Simulation summary

crystal  system  functional  highest filled level relative to the vacuum (upper face) [eV]  lowest empty level relative to the vacuum (upper face) [eV]
free-standing monolayer 1H-MoSe2 with a vacancy of one Mo and three of its Se neighbours (cut from the upper face)  77-atom periodic supercell  r²SCAN+rVV10  -5.38  -4.50